Calculated properties

Sr2SnB6S12 in R-3 was studied in r²SCAN, where its mean atomic volume equals 21.8 Å^3/atom. Measurements on TlAlF4 (tetragonal, P4/mmm) find a density of 6.09 g/cm³. TlAlF₄ (thallium tetrafluoroaluminate) in I4/mcm was studied in HSE06, where its theoretical smallest direct band-gap energy Eg,dir equals 5.46 eV, its crystal density equals 5.96 g/cm³ and its decomposition energy (negative if stable) equals -10 meV/atom. Within r²SCAN, ordered Fe₃Ge₀.₅Si₀.₅ in P-6m2 is found to have a mean atomic volume of 11.9 Å^3/atom. NaBaAs in F-43m was studied in r2SCAN+rVV10, where its total magnetic moment per atom equals 0.00 μ_B/atom. Within vdW-DF3-opt2, LiNO₃·H₂O in Imm2 is found to have a theoretical energy band gap of 3.02 eV. Within r²SCAN, Tm₂Ir₉B₆ in P6/mmm is found to have a mean atomic volume of 13.7 Å^3/atom. Within r²SCAN, Re₃Al in P6₃/mmc is found to have a total magnetic moment per atom of 0.00 μ_B/atom. hexagonal InGaO₃ was studied in r²SCAN, where its mh* along the heaviest direction equals 4.09 m0, its VB1–VB2 splitting at the VBM equals 0.30 eV, its minimum direct CB1–CB2 splitting near the CBM equals 1.92 eV and its minimum energy spacing between the highest and second-highest valence bands near the band edge equals 0.02 eV.